{"compound": "orthorhombic ordered Zr0.75Ti0.25O2", "space_group": "Amm2", "system": "-1.5% axial strain along [100] at fixed cross-section", "method": "DFT (PBE)", "energy relative to the unstrained cell [meV/atom]": 2.750, "uniaxial stress, positive in tension [GPa]": -4.768}
{"compound": "monoclinic ordered PtNiGe0.5Si1.5", "space_group": "Pm", "system": "biaxial ε∥ = -1.6%, (001) plane", "method": "SevenNet-0 (machine-learned potential)", "energy relative to the unstrained cell [meV/atom]": 3.607, "mean in-plane stress, positive in tension [GPa]": -2.550}
{"compound": "rock salt TiN", "system": "uniaxially strained by -2% along [001]", "method": "MEAM (force field)", "energy relative to the unstrained cell [meV/atom]": 7.698, "uniaxial stress, positive in tension [GPa]": -13.27}
{"compound": "rhombohedral Al2PBi", "space_group": "R-3m", "system": "+2.4% (0001) biaxial strain, out-of-plane dimension fixed", "method": "PET-MAD-S 1.6 (machine-learned potential)", "energy relative to the unstrained cell [meV/atom]": 13.02, "mean in-plane stress, positive in tension [GPa]": 4.021}
{"compound": "Cr7MoN8", "space_group": "Cm", "system": "+0.75% biaxial strain in the (001) plane", "method": "MACE-MPA-0 (machine-learned potential)", "energy relative to the unstrained cell [meV/atom]": 0.901, "mean in-plane stress, positive in tension [GPa]": 2.311}
{"compound": "monoclinic Ga2O3", "system": "biaxial ε∥ = +2.4%, (001) plane", "method": "DFT (PBEsol)", "energy relative to the unstrained cell [meV/atom]": 11.11, "mean in-plane stress, positive in tension [GPa]": 7.761}
{"compound": "RuNbO4", "space_group": "Cmmm", "system": "+0.8% biaxial strain in the (100) plane", "method": "MACE-MPA-0 (machine-learned potential)", "energy relative to the unstrained cell [meV/atom]": 1.836, "mean in-plane stress, positive in tension [GPa]": 3.139}
{"compound": "Mg2Cu", "space_group": "Fddd", "system": "+2% uniaxial strain along [010]", "method": "PET-OMat-S (machine-learned potential)", "energy relative to the unstrained cell [meV/atom]": 1.687, "uniaxial stress, positive in tension [GPa]": 1.480}